Simulation summary

* C13H28N2O13 (P1): r²SCAN+rVV10 C24 1.8 GPa, C25 -0.9 GPa, C26 -2.3 GPa, C34 1.9 GPa, C35 0.7 GPa, C36 1.6 GPa
* YIr2B2 (Fddd): r²SCAN C11 228 GPa, C12 167 GPa, C13 218 GPa, C22 347 GPa, C23 144 GPa, C33 260 GPa
* Te4 V1 W1 (Cm, no. 8): r²SCAN+rVV10 C44 41.3 GPa, C55 17.8 GPa, C66 33.2 GPa, C15 0.5 GPa, C25 -2.1 GPa, C35 -33.4 GPa
* Cu2 Sn1 Zr2 (Cmmm, no. 65): r²SCAN C44 60.4 GPa, C55 51.3 GPa, C66 77.0 GPa
* Ni2 P2 Y1 Zr1 (P63/mmc, no. 194): r²SCAN C11 296 GPa, C12 123 GPa, C13 91.1 GPa, C33 220 GPa, C44 90.5 GPa
* K1 Sb1 Se2 (P-1, no. 2): r²SCAN+rVV10 C11 40.5 GPa, C12 9.5 GPa, C13 7.3 GPa, C22 37.5 GPa, C23 9.8 GPa, C33 60.3 GPa
* Er1 Ge1 Mn1 (Pnma, no. 62): r²SCAN C44 73.4 GPa, C55 37.4 GPa, C66 80.7 GPa
* Nd3 O7 Ta1 (Cmcm, no. 63): r²SCAN C44 105 GPa, C55 84.1 GPa, C66 79.6 GPa
* AgPt2Se4 (P2/m): r²SCAN C44 23.0 GPa, C55 16.2 GPa, C66 27.8 GPa, C15 -1.8 GPa, C25 -2.3 GPa, C35 0.9 GPa
* Y2B5 (P21/c): r²SCAN C46 -7.8 GPa
* Mn4 Nb2 O9 (P-3c1, no. 165): r²SCAN+U C11 251 GPa, C12 137 GPa, C13 98.6 GPa, C33 231 GPa, C44 43.9 GPa, C14 9.7 GPa
* Ca4Zn3FeSi8O24 (P1): r²SCAN+U C24 -18.5 GPa, C25 -1.4 GPa, C26 13.8 GPa, C34 -10.5 GPa, C35 -15.5 GPa, C36 2.5 GPa
* In1 La1 Ru1 (C2/m, no. 12): r²SCAN C11 80.9 GPa, C12 59.2 GPa, C13 48.2 GPa, C22 91.8 GPa, C23 54.8 GPa, C33 148 GPa
* O8 Pd1 Sr1 V2 (P-3m1, no. 164): r²SCAN C11 147 GPa, C12 76.4 GPa, C13 52.0 GPa, C33 106 GPa, C44 14.3 GPa, C14 16.0 GPa
* Hg1 O3 Te1 (P-1, no. 2): r²SCAN C45 3.5 GPa, C46 1.3 GPa, C56 4.0 GPa
* As1 F1 O4 Zr1 (C2/m, no. 12): r²SCAN C44 27.4 GPa, C55 67.0 GPa, C66 39.5 GPa, C15 35.5 GPa, C25 3.4 GPa, C35 29.6 GPa